Calculated properties

Calculations on Cs2PdF6 in Fm-3m with r2SCAN meta-GGA yield a highest phonon frequency ω_max of 615 1/cm, a maximum ωLO(Γ) of 615 1/cm, a centroid of the phonon DOS of 239 1/cm, a Debye temperature from the mean phonon frequency of 458 K, a max. phononic bandgap width of 244 1/cm and a vibrational zero-point energy of 44.4 meV per atom.